Calculated properties

α-cristobalite SiO₂(101) with a single-silanol density of 4.9 nm⁻², band of the torsion of OH bonded to Si (mixed with the bend of SiH bonded to two N and O; the lower in wavenumber of 2 such; one mode per cell) at the reacting site after the step Hf-O-H* + SiH(NMe2)3 → Hf-O-SiH(NMe2)2* + HNMe2 (earlier: HfCl4 binds at O-H and loses Cl as HCl, then H2O replaces the grafted group's Cl with OH, releasing HCl (three times)), lateral cell size 1.6 nm² by PBEsol (remark: not checked against measurements; the product may have lower forms) => out-of-plane IR intensity per cell 7.0 km/mol